DFT results

| Formula | Symmetry | Method | Result |
|---|---|---|---|
| Rb2Cu3NpF12 | C2, #5 | r2SCAN+U+rVV10 | energy above the convex hull 68 meV atom⁻¹; volumetric mass density 4.95 g/cm3; energy of formation including the spin-orbit interaction -2.707 eV atom⁻¹ |
| MnFeGa2 | Pmmm, #47 | r²SCAN | formation energy -0.17 eV atom⁻¹ |
| Hg(NO3)I | Pnma | r2SCAN+rVV10 | electron effective mass 1.10 m0 |
| La3Ni2In7 | Cmmm, #65 | r²SCAN | Vzz at the Ni nucleus -2.04 ×10²¹ V/m²; EFG asymmetry parameter η at the Ni site 0.07; absolute value of the nuclear quadrupole coupling constant of nickel 8.00 MHz; highest Ni NQR frequency 4.00 MHz |
| Y3Au4Si2 | C2/m, #12 | r²SCAN | σ_abs/V for a small spherical nanoparticle in water at λ = 400–700 nm 24 μm²/μm³; σ_abs/V for a small spherical nanoparticle in water at λ = 700–1350 nm 4.8 μm²/μm³ |
| Ir3PtB3 | R-3, #148 | r²SCAN | average atomic basin volume of iridium from Bader analysis 17.1 Å3; average atomic basin volume of platinum from Bader analysis 15.9 Å3; average atomic basin volume of boron from Bader analysis 6.5 Å3 |
| ZrNbFe | Amm2, #38 | r²SCAN | average atomic basin volume of zirconium from Bader analysis 15.9 Å3; average atomic basin volume of niobium from Bader analysis 19.6 Å3; average atomic basin volume of iron from Bader analysis 17.2 Å3 |
| BaRh4As12 | Im-3 | r²SCAN | barium 5d density of states at the Fermi energy per eV per barium atom 0.17; rhodium 4d density of states at the Fermi energy per eV per rhodium atom 0.71; arsenic 4s density of states at the Fermi energy per eV per arsenic atom 0.10; arsenic 4p density of states at the Fermi energy per eV per arsenic atom 0.25 |
| Sc3IrAl3Ge2 | P-62m, #189 | r²SCAN | scandium 3d density of states at the Fermi energy per eV per scandium atom 0.52; iridium 5d density of states at the Fermi energy per eV per iridium atom 0.20; aluminum 3p density of states at the Fermi energy per eV per aluminum atom 0.13; germanium 4s density of states at the Fermi energy per eV per germanium atom 0.009; germanium 4p density of states at the Fermi energy per eV per germanium atom 0.059 |
| Ca4Ni2Zn3 | C2/m | r²SCAN | average atomic basin volume of calcium from Bader analysis 17.4 Å3; average atomic basin volume of nickel from Bader analysis 24.3 Å3; average atomic basin volume of zinc from Bader analysis 27.9 Å3 |
| Y3Ru2Si4 | C2/m | r²SCAN | ε1 at 633 nm 2.8; imaginary part of the dielectric function at 633 nm 14 |
| AgMn3O8 | C2/m, #12 | r2SCAN+U | bulk elastic modulus 66 GPa |
| C14H14F2N2NiO10S2 | P-1, #2 | r2SCAN+rVV10 shifted to the HSE06 gap | refractive index extrapolated to infinite wavelength 1.74; ion-clamped dielectric constant 3.02; n at 589 nm 1.77; zero-frequency electronic birefringence Δn(0) 0.319; Δn(589 nm) 0.352; reciprocal dispersive power 30 |
| ZnGaSn | F-43m | r²SCAN | σ_abs/V for a small spherical nanoparticle in water at λ = 400–700 nm 9.9 μm²/μm³; σ_abs/V for a small spherical nanoparticle in water at λ = 700–1350 nm 1.3 μm²/μm³ |
| K3NpCl7 | Cm, #8 | HSE | calculated smallest direct band-gap energy Eg,dir 3.21 eV |
| β-Mg3As2 | P-3m1 | r2SCAN shifted to the HSE06 gap | refractive index perpendicular to the c axis at 589 nm 3.39; c-axis refractive index at 589 nm 3.63 |